{"compound": "amorphous In-Ga-Zn oxide (In:Ga:Zn = 10:1:1)", "system": "In atom (bonded to 5 O; 3.91 Å from the defect) at an O vacancy (charge +2; the missing O was bonded to 4 In; nearest metals In at 2.1 Å, In at 2.2 Å, In at 2.5 Å, In at 2.7 Å and In at 3.0 Å)", "method": "r2SCAN", "remark": "not checked against measurements; a learned potential made the glass; includes a lasting rearrangement of the glass; without the cell's charged background, about 0.2 eV higher per unit of positive charge; with the core hole its sign may differ", "initial-state ΔBE(In 1s) vs. the In mean in the defect-free film [eV]": 0.11, "initial-state In 1s core-level binding energy shift relative to the same atom in the defect-free structure [eV]": -0.06}
{"compound": "In-Ga-O in the amorphous phase (In:Ga at. ratio 3:1)", "system": "In atom (bonded to 5 O; 3.47 Å from the defect) at an O vacancy (charge 0; the missing O was bonded to 4 In; nearest metals In at 1.7 Å, In at 2.3 Å, In at 2.6 Å, In at 2.7 Å and Ga at 2.9 Å)", "method": "r2SCAN", "remark": "not checked against measurements; a learned potential made the glass; it may ionize in a larger cell; with the core hole its sign may differ", "initial-state ΔBE(In 1s) vs. the In mean in the defect-free film [eV]": -0.43, "initial-state In 1s core-level binding energy shift relative to the same atom in the defect-free structure [eV]": -0.06}
{"compound": "amorphous multicomponent oxide with In, Ga and Zn cations in a mole ratio of 2:1:2", "system": "In atom (neighbours O at 2.06, 2.08, 2.10, 2.15 and 2.26 Å; nearest metal Zn at 3.05 Å; 2.67 Å from the defect) at interstitial H (charge +1; as a hydroxyl; nearest metals Zn at 2.5 Å, In at 2.6 Å, In at 2.7 Å, Zn at 2.9 Å and In at 3.1 Å)", "method": "r2SCAN", "remark": "not checked against measurements; a learned potential made the glass; without the cell's charged background, about 0.2 eV higher per unit of positive charge; with the core hole its sign may differ", "initial-state ΔBE(In 1s) vs. the In mean in the defect-free film [eV]": 0.08, "initial-state In 1s core-level binding energy shift relative to the same atom in the defect-free structure [eV]": 0.20}
{"compound": "In-Zn-O in the amorphous phase (In:Zn at. ratio 5:1)", "system": "In atom (bonded to 5 O; 3.72 Å from the defect) at interstitial H (charge -1; as a hydroxyl; nearest metals Zn at 2.2 Å, In at 2.3 Å, In at 2.6 Å, In at 2.8 Å and In at 3.4 Å)", "method": "r2SCAN", "remark": "not checked against measurements; a learned potential made the glass; it may ionize in a larger cell; metals trap two of the electrons, and in HSE06 such forms are almost never as stable as charge +1; without the cell's charged background, about 0.2 eV higher per unit of positive charge; with the core hole its sign may differ", "initial-state ΔBE(In 1s) vs. the In mean in the defect-free film [eV]": -0.21, "initial-state In 1s core-level binding energy shift relative to the same atom in the defect-free structure [eV]": -0.22}
{"compound": "amorphous multicomponent oxide with In, Ga and Zn cations in a mole ratio of 3:1:1", "system": "In atom (bonded to 5 O and 1 H; to 5 O without the defect; 2.20 Å from the defect) at interstitial H (charge -1; as H on metal; nearest metals In at 1.9 Å, In at 2.2 Å, Ga at 2.8 Å, Zn at 2.9 Å and In at 2.9 Å)", "method": "r2SCAN", "remark": "not checked against measurements; a learned potential made the glass; usually not the lowest form at this charge; without the cell's charged background, about 0.2 eV higher per unit of positive charge; with the core hole its sign may differ", "initial-state ΔBE(In 1s) vs. the In mean in the defect-free film [eV]": 0.35, "initial-state In 1s core-level binding energy shift relative to the same atom in the defect-free structure [eV]": -0.05}
{"compound": "a-In2O3", "system": "In atom (bonded to 5 O; 3.52 Å from the defect) at an O vacancy holding one H (charge +1; as H on metal; the missing O was bonded to 4 In; nearest metals In at 2.3 Å, In at 2.4 Å, In at 2.5 Å, In at 2.6 Å and In at 3.5 Å)", "method": "r2SCAN", "remark": "not checked against measurements; a learned potential made the glass; without the cell's charged background, about 0.2 eV higher per unit of positive charge; with the core hole its sign may differ", "initial-state ΔBE(In 1s) vs. the In mean in the defect-free film [eV]": 0.23, "initial-state In 1s core-level binding energy shift relative to the same atom in the defect-free structure [eV]": 0.04}
{"compound": "In-Zn-O in the amorphous phase (In:Zn at. ratio 2:1)", "system": "In atom (bonded to 5 O and 1 H; to 6 O without the defect; 2.20 Å from the defect) at an O vacancy holding one H (charge +1; as H on metal; the missing O was bonded to 4 In; nearest metals In at 2.1 Å, In at 2.2 Å, In at 2.4 Å, In at 2.8 Å and Zn at 3.7 Å)", "method": "r2SCAN", "remark": "not checked against measurements; a learned potential made the glass; the structure isn't a minimum in HSE06; without the cell's charged background, about 0.2 eV higher per unit of positive charge; with the core hole its sign may differ", "initial-state ΔBE(In 1s) vs. the In mean in the defect-free film [eV]": 0.32, "initial-state In 1s core-level binding energy shift relative to the same atom in the defect-free structure [eV]": 0.21}
{"compound": "amorphous InGaZnO4 cooled from the melt at 3 K/ps", "system": "In atom (bonded to 5 O; 3.98 Å from the defect) at an O vacancy with one H 2.1 Å away (charge -1; as H on metal; the missing O was bonded to 2 In, 1 Ga and 1 Zn; the metals nearest to the vacant site are In at 1.3 Å, In at 2.1 Å, Ga at 2.3 Å, Zn at 2.7 Å and Ga at 3.4 Å)", "method": "r2SCAN", "remark": "not checked against measurements; a learned potential made the glass; metals trap two of the electrons, and in HSE06 such forms are almost never as stable as charge +1; without the cell's charged background, about 0.2 eV higher per unit of positive charge; with the core hole its sign may differ", "initial-state ΔBE(In 1s) vs. the In mean in the defect-free film [eV]": -0.12, "initial-state In 1s core-level binding energy shift relative to the same atom in the defect-free structure [eV]": 0.12}
{"compound": "amorphous multicomponent oxide with In, Ga and Zn cations in a mole ratio of 1:1:2", "system": "In atom (bonded to 5 O and 1 H; to 6 O without the defect; 2.02 Å from the defect) at an O vacancy with one H 4.3 Å away (charge -1; as H on metal; the missing O was bonded to 2 In and 2 Zn; the metals nearest to the vacant site are In at 1.7 Å, Zn at 1.9 Å, Zn at 2.0 Å, Zn at 2.6 Å and Zn at 3.3 Å)", "method": "r2SCAN", "remark": "not checked against measurements; a learned potential made the glass; it may ionize in a larger cell; metals trap two of the electrons, and in HSE06 such forms are almost never as stable as charge +1; includes a lasting rearrangement of the glass; without the cell's charged background, about 0.2 eV higher per unit of positive charge; with the core hole its sign may differ", "initial-state ΔBE(In 1s) vs. the In mean in the defect-free film [eV]": 0.52, "initial-state In 1s core-level binding energy shift relative to the same atom in the defect-free structure [eV]": 0.12}
{"compound": "amorphous multicomponent oxide with In, Ga and Zn cations in a mole ratio of 2:1:3", "system": "In atom (bonded to 6 O; to 5 O without the defect; 3.06 Å from the defect) at interstitial H (charge -1; as a hydroxyl; nearest metals Zn at 2.5 Å, In at 2.7 Å, Zn at 2.7 Å, Zn at 2.8 Å and In at 3.1 Å)", "method": "r2SCAN", "remark": "not checked against measurements; a learned potential made the glass; metals trap two of the electrons, and in HSE06 such forms are almost never as stable as charge +1; includes a lasting rearrangement of the glass; without the cell's charged background, about 0.2 eV higher per unit of positive charge; with the core hole its sign may differ", "initial-state ΔBE(In 1s) vs. the In mean in the defect-free film [eV]": -0.18, "initial-state In 1s core-level binding energy shift relative to the same atom in the defect-free structure [eV]": -0.12}
{"compound": "amorphous In-Ga oxide (In:Ga = 1:5)", "system": "In atom (bonded to 4 O; to 5 O without the defect; 2.97 Å from the defect) at interstitial H (charge +1; as a hydroxyl; nearest metals Ga at 2.4 Å, Ga at 2.5 Å, Ga at 2.9 Å, In at 3.0 Å and Ga at 3.1 Å)", "method": "r2SCAN", "remark": "not checked against measurements; a learned potential made the glass; includes a lasting rearrangement of the glass; without the cell's charged background, about 0.2 eV higher per unit of positive charge; with the core hole its sign may differ", "initial-state ΔBE(In 1s) vs. the In mean in the defect-free film [eV]": 0.63, "initial-state In 1s core-level binding energy shift relative to the same atom in the defect-free structure [eV]": 0.07}
{"compound": "In-Zn-O in the amorphous phase (In:Zn at. ratio 1:2)", "system": "In atom (bonded to 6 O; to 5 O without the defect; 3.68 Å from the defect) at an O vacancy with one H 3.9 Å away (charge -1; as H on metal; the missing O was bonded to 1 In and 3 Zn; the metals nearest to the vacant site are In at 1.7 Å, Zn at 1.8 Å, In at 2.4 Å, In at 2.5 Å and Zn at 3.2 Å)", "method": "r2SCAN", "remark": "not checked against measurements; a learned potential made the glass; it may ionize in a larger cell; metals trap two of the electrons, and in HSE06 such forms are almost never as stable as charge +1; includes a lasting rearrangement of the glass; without the cell's charged background, about 0.2 eV higher per unit of positive charge; with the core hole its sign may differ", "initial-state ΔBE(In 1s) vs. the In mean in the defect-free film [eV]": 0.30, "initial-state In 1s core-level binding energy shift relative to the same atom in the defect-free structure [eV]": -0.22}
{"compound": "amorphous multicomponent oxide with In, Ga and Zn cations in a mole ratio of 4:2:3", "system": "In atom (bonded to 5 O; 2.91 Å from the defect) at interstitial H (charge +1; as a hydroxyl; nearest metals In at 2.6 Å, In at 2.7 Å, In at 2.8 Å, In at 2.9 Å and Ga at 3.1 Å)", "method": "r2SCAN", "remark": "not checked against measurements; a learned potential made the glass; without the cell's charged background, about 0.2 eV higher per unit of positive charge; with the core hole its sign may differ", "initial-state ΔBE(In 1s) vs. the In mean in the defect-free film [eV]": 0.24, "initial-state In 1s core-level binding energy shift relative to the same atom in the defect-free structure [eV]": 0.04}
{"compound": "amorphous In-Ga oxide (In:Ga = 2:1)", "system": "In atom (neighbours O at 2.08, 2.13, 2.16 and 2.20 Å; H at 1.99 Å; nearest metal Ga at 3.04 Å; 1.99 Å from the defect) at an O vacancy holding one H (charge +1; as H on metal; the missing O was bonded to 4 In; nearest metals In at 2.1 Å, In at 2.1 Å, In at 2.4 Å, In at 2.5 Å and Ga at 3.4 Å)", "method": "r2SCAN", "remark": "not checked against measurements; a learned potential made the glass; without the cell's charged background, about 0.2 eV higher per unit of positive charge; with the core hole its sign may differ", "initial-state ΔBE(In 1s) vs. the In mean in the defect-free film [eV]": 0.61, "initial-state In 1s core-level binding energy shift relative to the same atom in the defect-free structure [eV]": 0.46}
{"compound": "amorphous multicomponent oxide with In, Ga and Zn cations in a mole ratio of 5:1:3", "system": "In atom (bonded to 6 O; 3.84 Å from the defect) at an O vacancy (charge 0; the missing O was bonded to 3 In and 1 Zn; nearest metals Zn at 1.7 Å, In at 2.0 Å, In at 2.2 Å, In at 2.8 Å and Zn at 3.0 Å)", "method": "r2SCAN", "remark": "not checked against measurements; a learned potential made the glass; it may ionize in a larger cell; with the core hole its sign may differ", "initial-state ΔBE(In 1s) vs. the In mean in the defect-free film [eV]": -0.11, "initial-state In 1s core-level binding energy shift relative to the same atom in the defect-free structure [eV]": -0.07}
{"compound": "amorphous multicomponent oxide with In, Ga and Zn cations in a mole ratio of 3:1:2", "system": "In atom (bonded to 6 O; to 5 O without the defect; 3.75 Å from the defect) at an O vacancy (charge 0; the missing O was bonded to 4 In; nearest metals In at 2.0 Å, In at 2.1 Å, In at 2.2 Å, In at 2.6 Å and Ga at 3.5 Å)", "method": "r2SCAN", "remark": "not checked against measurements; a learned potential made the glass; includes a lasting rearrangement of the glass; with the core hole its sign may differ", "initial-state ΔBE(In 1s) vs. the In mean in the defect-free film [eV]": 0.13, "initial-state In 1s core-level binding energy shift relative to the same atom in the defect-free structure [eV]": 0.06}